Calculated properties

Formula	Space group	System	Functional	Remark	Result
KGe₃As₃	Pnma	300 K	r2SCAN+rVV10	-	median speed of the phonons responsible for heat conduction along the hardest heat-flow direction 0.72 km/s; median τ of heat-carrying phonons along the direction of lowest κ 15 ps
Ba₅Sb₄	Cmce	-	r2SCAN+rVV10	-	phonon cutoff frequency 159 cm^-1; first moment of the normalized phonon density of states 81 cm^-1; Debye temp. (from avg. phonon frequency) 156 K; max. phononic bandgap width 24 cm^-1; zero-point vibrational energy (ZPVE) 15.1 meV/atom; specific heat at constant volume at 298 K 0.189 J/(g K)
holmium pentaphosphide	P2₁/m	-	r²SCAN	-	phonon cutoff frequency 508 cm^-1; first moment of the normalized phonon density of states 271 cm^-1; Debye temp. (from avg. phonon frequency) 520 K; max. phononic bandgap width 88 cm^-1; zero-point vibrational energy (ZPVE) 50.4 meV/atom; specific heat at constant volume at 298 K 0.396 J/(g K)
CdAl4Sb4S	R3m	-	r2SCAN+rVV10 and r2SCAN	signs depend on the cell's orientation	piezoelectric matrix element e15 (stress-charge form) 0.00 C m⁻²; piezoelectric matrix element e22 (stress-charge form) -0.04 C m⁻²; piezoelectric matrix element e31 (stress-charge form) -0.11 C m⁻²; piezoelectric matrix element e33 (stress-charge form) -0.13 C m⁻²
BaMn(SO₄)₂	P321	-	r2SCAN+U and HSE06	-	electronic contribution to the dielectric constant 2.56; ionic dielectric constant 5.00; refractive index 1.60; birefringence 0.007; sub-bandgap reflectance 0.053; electronic part of the polarisability (αel) 14.1 Å³ per formula unit
CuFeAlO₄	P2₁	600 K	r2SCAN+U	-	phonon frequency below which 50% of the heat is carried 67 cm^-1; phonon frequency below which 90% of the heat is carried 138 cm^-1
Y₆ZnSi₂S₁₄	P3	-	r²SCAN	signs depend on the cell's orientation	piezoelectric matrix element e11 (stress-charge form) -0.04 C m⁻²; piezoelectric matrix element e14 (stress-charge form) 0.05 C m⁻²; piezoelectric matrix element e15 (stress-charge form) 0.22 C m⁻²; piezoelectric matrix element e22 (stress-charge form) -0.02 C m⁻²; piezoelectric matrix element e31 (stress-charge form) 0.47 C m⁻²; piezoelectric matrix element e33 (stress-charge form) -2.15 C m⁻²
lanthanum oxide nitrate	Pcca	-	r2SCAN+rVV10 and r2SCAN	-	valence-band Fröhlich constant 5.95; average LO phonon energy 55 meV
La₂NTeF	I4̄m2	300 K	r²SCAN	-	κ_lat (a axis) 5.0 W/m·K; LTC along the b-axis 5.0 W/m·K; κ_lat (c axis) 2.0 W/m·K
Rb2HgSnTe4	I-42m	-	r2SCAN and r2SCAN+rVV10	-	static relative permittivity 11.3
La₄Te₃S₄	C2/m	hole carriers	HSE06+SOC	-	thermoelectric power (TEP) at 300 K with doping of 1e+18 per cubic centimetre 616 μV K⁻¹; thermoelectric power (TEP) at 300 K with doping of 1e+19 per cubic centimetre 418 μV K⁻¹; thermoelectric power (TEP) at 300 K with doping of 1e+20 per cubic centimetre 225 μV K⁻¹; thermoelectric power (TEP) at 300 K with doping of 1e+21 per cubic centimetre 57 μV K⁻¹
SrCaMgSbAs	Cmc2₁	-	r2SCAN+rVV10 and r2SCAN	-	electron Fröhlich coupling constant 0.885; binding energy of the electron polaron 21 meV; electron polaron effective mass 0.40 m_e; valence-band Fröhlich constant 0.881; binding energy of the hole polaron 21 meV; polaron mass for holes 0.42 m_e
BaNdFe2O5	Pmma	-	r2SCAN+U	4f levels left out	energy above the convex hull 2 meV/atom; mass density 6.43 g/cm3; net moment of the non-4f electrons 0.00 μB per formula unit
Sr2MnHfO6	I4/m	-	r2SCAN+U	-	average self-force constant of Sr 101 N/m; average self-force constant of Mn 453 N/m; average self-force constant of Hf 400 N/m; average self-force constant of O 196 N/m
inverse spinel Mg2SnO4	Imma	at 300 K	r²SCAN	-	phonon thermal conductivity in the a direction inside one 100 nm grain 9.5 W/m·K; lattice thermal conductivity along the b axis within a single 100 nm grain 14 W/m·K; phonon thermal conductivity in the c direction inside one 100 nm grain 9.3 W/m·K
SrIn2Se2S2	Cccm	-	r2SCAN and r2SCAN+rVV10	-	ωLO,max 332 cm^-1
Li₂B₂O₄(OH)₄	P2₁/c	300 K	r2SCAN+rVV10	-	median MFP of heat-carrying phonons 19 nm; median vg of heat-carrying phonons 3.6 km/s; median τph (heat carriers) 4.7 ps
TbAgTe₂	P4̄2₁m	-	r2SCAN and r2SCAN+rVV10	-	largest linear electro-optic coefficient 1.17 pm/V; (n³r)_max 35.8 pm/V; largest n³r divided by the dielectric constant along the field 1.96 pm/V
defect chalcopyrite zinc indium selenide	-	-	r2SCAN+rVV10	without LO-TO splitting	highest Γ-point phonon frequency 220 cm^-1
fluoride garnet Na₃Li₃In₂F₁₂	-	300 K	r²SCAN	-	lattice heat conductivity 1.3 W/m·K; κL (isotopically pure) 1.3 W/m·K; lattice thermal conductivity at a crystallite size of 100 nm 1.2 W/m·K; phononic thermal diffusivity 0.45 mm²/s; CV 2.80 MJ/(m³ K); specific-heat-weighted anharmonic phonon linewidth in percent of frequency 7.5
MgAl₂Se₄	R3̄m	-	r2SCAN and r2SCAN+rVV10	-	ωLO,max 481 cm^-1
BaPr2PdO5	P4/mbm	-	r²SCAN	-	static relative permittivity 24.3
BaZnS2	Pnma	at 300 K	r2SCAN+rVV10	-	κ_lat (a axis) 1.1 W/m·K; LTC along the b-axis 2.0 W/m·K; κ_lat (c axis) 1.2 W/m·K
MgTiRh₄Zn₂	P4/mmm	-	r²SCAN	-	percentage change in lattice constant a for a volume change of 1% 0.31; relative change in cell parameter c (%) for a relative volume change of 1% 0.38